Formula & Space group & System & Method & Result \\
\hline
ordered Cs2Rb2Zn0.5Hg0.5Bi2 & C2/m, No. 12 & at a pressure of 1 GPa & MACE-MPA-0+D3(BJ) (machine-learned potential) & average volume per atom 47.4 Å3/atom \\
ordered Mg0.5Zn0.5Se0.25Te0.75 & P-4m2, No. 115 & - & MACE-MPA-0 (machine-learned potential) & lowest zone-center optical phonon frequency (negative if imaginary) 43.65 1/cm \\